Within r²SCAN, Cl-for-Ru substitution at the Σ5 (310)[001] symmetric tilt grain boundary in RuAl of CsCl type (areal solute density 1/0.84 nm⁻²) (remark: not checked against measurements) is found to have a segregation energy from a substitutional site in bulk RuAl (negative if bound) (most stable site) of -1.83 eV.